Simulation summary

crystal; space group; system; functional; remark; result; lab value
HfZrTi2N4; Pmmm; +1.6% biaxial strain in the (010) plane; SevenNet-l3i5 (machine-learned potential); -; atomic volume 11 A^3/atom; -
1T-PtSe2; P-3m1; at 1.5 GPa; r2SCAN meta-GGA; -; DOS near E_F (about ±0.2 eV) 0.194 states/eV per atom; -
BST50; Fm3̄m; +3% [111] uniaxial strain; DFT (PBEsol); -; atomic volume 12 A^3/atom; -
ZrWN₂; P3̄m1; -; SevenNet-l3i5 (machine-learned potential); without LO-TO splitting; maximum zone-center phonon frequency (no LO-TO splitting) 529 cm^-1; -
SrPbHf₂O₆; I4̄2m; -; DFT (PBEsol); -; formation energy per atom -3.1 eV/atom; -
CdZn2S3; P3m1; -0.8% biaxial strain in the (0001) plane; DFT (PBE); -; reciprocal of the direction-averaged inverse hole effective mass 0.492 mₑ; -
MnSbTe3; C2/m; -; r2SCAN+rVV10; -; max. atomic spin moment m_s 3.460 μB; -
Ta2V3Si; P63/mmc; +4.5% biaxial strain in the (0001) plane; DFT (PBE); -; atomic volume 15 A^3/atom; -
La₂Ni₈InGa; P6̄m2; -; MACE-MPA-0 (machine-learned potential); -; atomic volume 16 A^3/atom; -
scandium(III) chloride; R3̄; +4.5% (0001) biaxial strain; PBE+D3(BJ); doubtful; CBM effective mass 7.32 mₑ; -
Ag₂TaNbO₆; R3; under biaxial strain of +2% in the (0001) plane, other dimensions fixed; HSE06@PBE; -; calculated energy gap 3.9 eV; -
CoZn₂O₃; Cmc2₁; alternating spin-up and spin-down (001) planes; DFT (PBE); doubtful; DOS near E_F (about ±0.4 eV) 0.169 states/eV per atom; -
fluorite-type nickel disilicide; -; -; vdW-DF2; -; formation energy per atom 0.0 eV/atom; formation enthalpy = -20.7 kcal/mol (CaF2 type)
Pt₅AgCu₃Al₃; P2/m; -3% (100) biaxial strain; MACE-MPA-0 (machine-learned potential); -; "strain energy E_s 23.51 meV atom⁻¹; mean in-plane stress (negative in compression) -8.799 GPa"; -
Co₂Au; I4/mmm; -; DFT (PBE); -; incompressibility 167 GPa; -
zirconium titanate; I4̄m2; +1% [110] uniaxial strain; DFT (PBEsol); -; atomic volume 13 A^3/atom; -